Simulation summary

N2 on Ru(0001) with 1.9 chd nm⁻² preadsorbed, 1.59 nm² cell, chd: 1,3-cyclohexadiene by r²SCAN+rVV10//rev-vdW-DF2 (remark: the same calculation in rev-vdW-DF2 missed its lab check on clean surfaces; the clean surface's cell may differ in width) => change in adsorption energy relative to the clean surface (positive = weaker binding) 0.09 eV